formula, symmetry, case, theory, result
Ba2LaNbO6, C2/m, self-trapped hole, DFT (r2SCAN), trapping energy 0.68 eV; level above valence band 2.08 eV; distortion energy 1.40 eV
Ba2SrWO6, C2/m, "interstitial H, in the growth that favours it most", r2SCAN with HSE06 band edges, formation energy with Fermi level in mid gap 0.15 eV
LaRh0.5Co1.5Ge2, No. 139, random alloy, DFT (r2SCAN), volume 17.7 Å³/atom
Ba4Y2Cu5FeO14, Cmmm, "(110) surface, ending in Ba over CuO and O and, on the other side, ending in O over O and YFe", DFT (r2SCAN), mean surface energy 1.19 J/m²; mean tensile surface stress averaged over directions 1.5 N/m